Computed values

Task: estimate the PET-OMat-S (machine-learned potential) result for the neutral Mo_W defect (site 2 of 3) in W7Mo5 (space group Cmmm) (Mo-rich limit, 24-atom supercell).
Answer: formation energy -0.01 eV

Task: estimate the r2SCAN meta-GGA result for the neutral As_Sb defect (site 2 of 5) in In6AsSb5 (space group P4mm) (24-atom simulation cell, with respect to the elemental phases) (remark: doubtful: it includes the strain energy of another functional's geometry).
Answer: formation energy -0.05 eV

Task: estimate the DFT (PBEsol) result for the neutral Ti_Fe defect (site 2 of 3) in Ti4Fe3Pd (space group P4/mmm) (32-atom simulation cell, with respect to the elemental phases).
Answer: formation energy 0.85 eV

Task: estimate the r2SCAN-L result for the neutral V_Pt defect (7-fold site) in Nb4Pt5Ge5 (space group C2) (28-atom simulation cell, with respect to the elemental phases) (remark: doubtful: it includes the strain energy of another functional's geometry).
Answer: formation energy 2.13 eV

Task: estimate the r2SCAN meta-GGA result for the neutral V_Mg defect (site 2 of 3) in CaMg5Se6 (space group C2/m) (36-atom simulation cell, with respect to the elemental phases).
Answer: formation energy 4.93 eV

Task: estimate the MS-B86bl result for the neutral V_Ba defect (site 2 of 2) in Ba3ZrTi2O9 (space group Amm2) (30-atom simulation cell, with respect to the elemental phases) (remark: doubtful: it includes the strain energy of another functional's geometry).
Answer: formation energy 8.93 eV

Task: estimate the MACE-MPA-0 (machine-learned potential) result for a neutral Al-on-V antisite in Ti5VAlC3 (space group R3m) (40-atom cell, from the pure elements).
Answer: formation energy -2.08 eV

Q: What does DFT-LDA give for the neutral La_i defect in La4Ge3 (space group I-43d) (La-rich limit, 28-atom supercell) (remark: doubtful: it includes the strain energy of another functional's geometry)?
A: The formation energy is 1.29 eV.

Q: What does r2SCAN meta-GGA give for the neutral V_Ge defect in Zr4Co7Ge6 (space group Im-3m) (34-atom simulation cell, with respect to the elemental phases)?
A: The formation energy is 2.96 eV.

Task: estimate the r2SCAN meta-GGA result for the neutral V_Ti defect in Hf3Ti2Ge3 (space group P63/mcm) (32-atom simulation cell, with respect to the elemental phases).
Answer: formation energy 2.61 eV

Task: estimate the r2SCAN+SOC result for the neutral H_i defect in MgZr2Pt2 (space group P4/mbm) (30-atom simulation cell, with respect to the elemental phases) (remark: doubtful: it includes the strain energy of another functional's geometry).
Answer: formation energy -0.44 eV

Task: estimate the DFT (PBEsol) result for the neutral V_Ru defect (site 2 of 2) in Mo3RuIrPt (space group Amm2) (36-atom simulation cell, with respect to the elemental phases).
Answer: formation energy 3.27 eV

Task: estimate the r2SCAN+rVV10 result for the neutral Co_Sn defect (6-fold site) in Co3Sn2 (space group R-3m) (Co-rich limit, 30-atom supercell) (remark: doubtful: it includes the strain energy of another functional's geometry).
Answer: formation energy 1.37 eV

Task: estimate the r2SCAN meta-GGA result for a neutral Cd vacancy (site 5 of 5) in Mg2Cd5STe6 (space group Cm) (28-atom cell, from the pure elements).
Answer: formation energy 3.29 eV

Task: estimate the r2SCAN+rVV10 result for the neutral Fe_Ni defect in MnFe2Ni (space group P-6m2) (36-atom simulation cell, with respect to the elemental phases).
Answer: formation energy -0.03 eV

Q: What does PET-MAD-S 1.6 (machine-learned potential) give for the neutral Mg_Cu defect (site 3 of 3) in Mg4RhCu3 (space group P4/mmm) (32-atom simulation cell, with respect to the elemental phases)?
A: The formation energy is 0.76 eV.